DFT results

Compound & Space group & System & Method & Remark & Result \\
\hline
gas-phase ion-pair formation e⁻ + ScCl2(OiPr) → ScCl2⁻ + OiPr⁺ (rearranged) + e⁻ & - & - & B2GP-PLYP-D3(BJ)//ωB97X-D3(BJ) & not checked against measurements & thermodynamic threshold energy at 0 K 9.38 eV \\
a-HfSiO$_{4}$ & - & one triplet O2 molecule, at the diffusion bottleneck of one model cell, within a ring of 3 hafnium, 4 silicon and 7 oxygen atoms, centred 1.56 Å from the nearest atom of the undistorted glass, with a closest contact of 2.44 Å between O and O & transition-state theory on r²SCAN+rVV10 & not checked against measurements; a learned potential made the glass; the search can miss sites where the gas takes an electron or reacts; uncertain by an order of magnitude or more; a real film may be far more permeable & decadic logarithm of the gas permeability coefficient in mol·m⁻¹·s⁻¹·Pa⁻¹ for that cell at infinite dilution and 25 °C -39.8; decadic logarithm of the gas permeability coefficient in mol·m⁻¹·s⁻¹·Pa⁻¹ for that cell at infinite dilution and 200 °C -30.7; decadic logarithm of the gas permeability coefficient in mol·m⁻¹·s⁻¹·Pa⁻¹ for that cell at infinite dilution and 400 °C -26.1; decadic logarithm of the gas permeability coefficient in mol·m⁻¹·s⁻¹·Pa⁻¹ for that cell at infinite dilution and 900 °C -21.3 \\
polar orthorhombic (Pca21) Hf0.5Zr0.5O2 with Sr on 6.25% of the cation sites and compensating vacancies on 3.12% of the O sites & - & (001) film at -2% biaxial strain, one quasi-random Hf15Zr15Sr2O62 cell, single domain, axis 1 the long one and 3 along the polarization as counted from fluorite & r²SCAN+rVV10 & - & elastic stiffness coefficient C33, clamped-ion contribution 428 GPa \\
ordered PtCd$_{0.5}$Zn$_{0.5}$ & No. 123 & monocrystalline with (101) top facet, current flow in the plane of that facet and normal to [010], zero surface specularity & r²SCAN + a Boltzmann size-effect model & not checked against measurements; its bulk resistivity comes from a calculation that missed its lab check & resistivity of a 5 nm wide square wire at 295 K 22.2 μΩ cm; resistivity of a 10 nm wide square wire at 295 K 12.6 μΩ cm; resistivity of a 20 nm wide square wire at 295 K 7.69 μΩ cm \\
amorphous InGaZnO$_{4}$ with a low mass density of 5.24 g cm⁻³ & - & O atom (bonded to 1 In and 2 Ga; 3.73 Å from the defect) at an O vacancy (charge 0; the missing O was bonded to 1 In and 2 Zn; nearest metals Zn at 1.6 Å, In at 1.8 Å, Zn at 2.1 Å, Zn at 3.8 Å and In at 4.0 Å) & r2SCAN & not checked against measurements; a learned potential made the glass; with the core hole its sign may differ & initial-state oxygen 1s core-electron binding energy minus its mean value in the film without defects 0.54 eV; initial-state O 1s core-level binding energy shift relative to the same atom in the defect-free structure 0.06 eV \\
C substituting for Si at the Σ9 (221)[1-10] symmetric tilt grain boundary in fluorite CoSi2 & - & 1 solute atom per 1.27 nm² & r2SCAN & not checked against measurements & Rice-Wang change in cleavage work per impurity atom (negative when embrittling), impurity left in place on cleavage 0.18 eV; ΔW$_{sep}$ per unit area, no solute redistribution after cleavage 0.02 J m⁻²; E$_{seg}$^FS (substitutional in bulk CoSi$_{2}$ → as-cleaved surface site, negative = bound) -1.06 eV \\
H-covered Si(100)-p(2×1) with all dimers doubly occupied (one H per dimer Si) & - & C atom (in CH3In; bonded to 3 H and In) of reacted InMe3 (split into CH3In (on Si) and 2 × CH3 (on Si)), coverage 0.85 × 10¹⁴ cm⁻² & r²SCAN ΔSCF on r²SCAN+rVV10 geometries & its lab check passed, but had no case like this; other products may be lower & C 1s BE (vs. E$_{vac}$ of the adsorbate-free surface, one-point calibration to experiment) 288.32 eV \\
gas-phase dissociative ionization e⁻ + CH2NMe2 → MeN=CH2 + CH3⁺ + 2 e⁻ & - & parent molecule: dimethylaminomethyl radical & B2GP-PLYP-D3(BJ)//ωB97X-D3(BJ) & not checked against measurements & thermodynamic threshold energy at 0 K 10.58 eV \\
otherwise H-covered Si(001)-2×1, with one P atom in the nearest like top site that isn't bonded to the site & - & reaction Cl* + H* → HCl(g) (recombinative desorption) at neighbouring atoms of two dimers in one row (Si-Cl and Si-H), no H on P, 2.36 nm² cell & r²SCAN+rVV10 & this method missed its lab check on barriers; a lower path may exist & activation energy 2.98 eV; E$_{b}$,rev referenced to the adsorbed products 0.04 eV; E$_{a}$,overall incl. desorption (largest energy increase from any state to a later one) 3.14 eV \\
Al & Fm-3m & step along [010] on the (100) surface, unreconstructed, one layer high, from the vicinal (401) surface with terraces 8.0 Å wide & r²SCAN+rVV10 on rescaled PBEsol geometries & rough, as it depends on the slab's thickness; such dipoles came out smaller than the few measured ones & step dipole moment per repeat unit (positive when it reduces the work function) 0.051 D \\
the gas-phase dissociative ionization e⁻ + TiOF2 → TiOF + F⁺ + 2 e⁻ & - & - & PBE0-D3(BJ)//ωB97X-D3(BJ) & not checked against measurements & thermodynamic threshold energy at 0 K 23.62 eV \\
the aqueous cleavage of the Si-O bond of Si(OH)3-OSiH3 (a cluster model of SiO2) by water (helped by H3PO4) & - & 3 further explicit waters, etchant at 1 mol/L, associative path & PBE0-D3(BJ)/SMD//B3LYP-D4 & this method missed its lab check & ΔG$_{PC}$ relative to isolated reactants (T = 25 °C) 13.7 kJ mol⁻¹ \\
amorphous TiO2 with 4.1 OH per nm² & - & reaction O-[C3H9Si]* + HfCl4 → O-HfCl3* + [C3H9Si]Cl at a full inhibitor layer of (dimethylamino)trimethylsilane (bound by SiMe3(NMe2) + H* → SiC3H9* + C2H7N; 3.4 per nm²), 1.46 nm² cell, gas at 10 Pa & transition-state theory on optB88-vdW//r²SCAN+rVV10 & not checked against measurements; includes a rearrangement of the surface; one patch of a glass that a learned potential made; with estimated vibrations & log10 of the rate coefficient for desorption of the gaseous product in s⁻¹ at 250 °C 12.7 \\
Rh & Fm-3m & Rh vacancy & r2SCAN & - & point-defect relaxation volume from a 108-site supercell calculation -4.9 Å^3; vibrational entropy of formation 2.2 k_B \\
bond-breaking step HCOO* → CO$_{2}$* + H* on fluorine-precovered iridium (111), 13.6 F nm⁻² & - & supercell area of 1.03 nm² & r²SCAN+rVV10//rev-vdW-DF2 & the same calculation in rev-vdW-DF2 missed its lab check on clean surfaces' barriers; the barrier may be too high, as the path starts above the reactants' lowest state; the saddle is mainly another motion than the bond's breaking; it binds differently on the clean surface & TS energy shift, covered minus clean surface, gas-referenced 0.49 eV \\
wurtzite GaN with Sc on 33.3% of the cation sites & - & (0001) film at -2% biaxial strain, one quasi-random Ga32Sc16N48 cell, single domain & r²SCAN+rVV10 & not checked against measurements & elastic stiffness C$_{11}$ 304 GPa; elastic stiffness C$_{12}$ 157 GPa; elastic stiffness C$_{13}$ 132 GPa; elastic stiffness C$_{33}$ 285 GPa; elastic stiffness C$_{44}$ 66 GPa \\
Co(0001) with one atom added on the surface & - & reaction Co(CO)* + CO(g) → Co(CO)2* at the added Co atom (originally bonded to 3 Co), 1.31 nm² supercell & r²SCAN+rVV10 & not checked against measurements; a state may be metastable & energy of reaction for ligand uptake -2.54 eV \\
gaseous TiCl(NH2)2⁻ & - & triplet, anion of: diamidochlorotitanium & ωB97X-D3(BJ) & a ground state's spin is unsure & minimum Hirshfeld spin population on a single amido ligand 0.02; max. Hirshfeld spin on one NH2 ligand 0.07 \\
(Y, Nb):ZrO$_{2}$, antipolar orthorhombic Pbca, Y/(all cations) = 6.25%, Nb/(all cations) = 6.25% & - & stress-free, Zr$_{28}$Y$_{2}$Nb$_{2}$O$_{64}$ SQS supercell, one configuration & r²SCAN+rVV10 & - & volume per cation 33.76 Å^3 \\
InAl7N8 & Cm & interstitial Cr, an ordered alloy & r2SCAN & - & Bader charge of the Cr atom in charge state +3 1.45 e; Bader charge of the Cr atom in charge state 0 -0.07 e \\
gaseous SnMe3(SiCl3) & - & name: trimethyl(trichlorosilyl)tin & ωB97M-V//ωB97X-D3(BJ) & - & RMS radius of the orbital vacated by vertical ionization 2.4 angstrom \\
gas-phase reaction SnMe2(OMe)2 → SnMe2(OMe) + OMe & - & - & a collision-limit estimate on PBE0-D3(BJ) & not checked against measurements & maximum possible log10 k∞ at 200 °C, k∞ in s⁻¹ -15.7; maximum possible log10 k∞ at 300 °C, k∞ in s⁻¹ -9.6; maximum possible log10 k∞ at 400 °C, k∞ in s⁻¹ -5.3 \\
isolated neutral Cd–Ba diatomic system & - & lowest-lying state found, classical elastic scattering, repulsive part of the interaction, vs. relative kinetic energy & scalar-relativistic PBE0 & not checked against measurements & elastic momentum-transfer cross section Q$_{m}$ at 100 eV 5.67 Å²; elastic momentum-transfer cross section Q$_{m}$ at 300 eV 3.62 Å²; elastic momentum-transfer cross section Q$_{m}$ at 1000 eV 2.08 Å²; elastic momentum-transfer cross section Q$_{m}$ at 3000 eV 1.12 Å² \\
4H-silicon carbide & - & Ga-vacancy pair (GaSi–VSi), in the lowest-lying minimum on its diffusion path & PBEsol & a rival form or path lies close; the pair may not be bound; the supercell may bias an open shell's anisotropy; not checked against measurements & lowest eigenvalue of the elastic dipole tensor in charge state -1, with the Fermi level at the VBM (positive for lattice expansion) -20.9 eV; intermediate principal value of the elastic dipole tensor (positive = expansive) for charge state -1, Fermi level at the VBM -6.9 eV; largest principal value of the elastic dipole tensor in charge state -1 with the Fermi level at the VBM (positive for lattice expansion) 5.0 eV \\
amorphous indium gallium oxide with an atomic In:Ga ratio of 1:2 & - & O atom (bonded to 3 Ga at 1.83 to 2.02 Å), quenched structure 1, no defects & LAK on r²SCAN geometries & such values missed their lab check; a learned potential made the glass & nuclear quadrupole coupling constant C_Q of ¹⁷O 4.90 MHz \\
gas-phase reaction Hacac → CH3C(O)CHC(CH2)OH + H & - & Hacac: acetylacetone (enol) & rev-vdW-DF2//PBE0-D3(BJ) & not checked against measurements & ΔH$_{r}$(T = 298 K) 374.6 kJ mol⁻¹ \\
gaseous ZnH(NEtMe) & - & name: (ethylmethylamido)hydridozinc & binary-encounter-Bethe (BEB) theory on Hartree-Fock orbitals with an ωB97M-V threshold & not checked against measurements & ⟨σ$_{ion}$ v⟩ for Maxwellian electrons at kT_e = 2 eV 5.9e-16 m³/s; ⟨σ$_{ion}$ v⟩ for Maxwellian electrons at kT_e = 3 eV 3.5e-15 m³/s; ⟨σ$_{ion}$ v⟩ for Maxwellian electrons at kT_e = 5 eV 1.9e-14 m³/s; ⟨σ$_{ion}$ v⟩ for Maxwellian electrons at kT_e = 10 eV 9.5e-14 m³/s \\
gas-phase reaction AsEt3 + HF → AsEt2F + C2H6 & - & - & r²SCAN-D4//PBE0-D3(BJ) & - & 298 K reaction enthalpy -59.6 kJ mol⁻¹ \\
an isolated pair of neutral Br and Ag atoms & - & lowest electronic state found, relative to the separate atoms & scalar-relativistic r²SCAN & not checked against measurements & interatomic potential at 0.7 Å 799.1 eV; interatomic potential at 0.8 Å 491.8 eV; interatomic potential at 0.9 Å 300.3 eV; interatomic potential at 1 Å 183.1 eV; interatomic potential at 1.1 Å 113.1 eV; interatomic potential at 1.2 Å 70.73 eV \\
amorphous HfO2 with 6.7 OH per nm² & - & reaction C3H9Si* + H2 → C3H10Si + H* at a full inhibitor layer of (dimethylamino)trimethylsilane (bound by SiMe3(NMe2) + H* → SiC3H9* + C2H7N; 2.5 per nm²), 1.19 nm² cell, gas at 10 Pa & transition-state theory on r²SCAN+rVV10 & this method missed its lab check on layers' densities and losses; one patch of a glass that a learned potential made; with estimated vibrations & log10 of the net turnover frequency in s⁻¹ at 150 °C, neglecting competing reactions -26.2; log10 of the net turnover frequency in s⁻¹ at 250 °C, neglecting competing reactions -20.8; log10 of the net turnover frequency in s⁻¹ at 350 °C, neglecting competing reactions -17.1; log10 of the net turnover frequency in s⁻¹ at 450 °C, neglecting competing reactions -14.5 \\
amorphous Al2O3 with 7.2 F per nm² & - & reaction Al* + 3 F* + Si(CH3)3(OCH3)(g) → Al vacancy + AlF2(OCH3)(g) + SiF(CH3)3(g) at a top Al atom (originally bonded to 2 O and 2 F), 1.11 nm² cell & r²SCAN+rVV10 & this method missed its lab check on which materials etch; one patch of a glass that a learned potential made; the surface is metastable, as it has a lower form & overall reaction energy per removed atom 3.26 eV \\
Mo (110), bare & - & reaction MoO2Cl2 → MoOCl2* + O* at a full inhibitor layer of methanethiol (bound by MeSH → CH3S* + ½ H2; 7.8 per nm²), surface cell area 1.54 nm² & r²SCAN+rVV10 & - & partial charge of the reacting O atom at the transition state from Bader analysis -1.11 e \\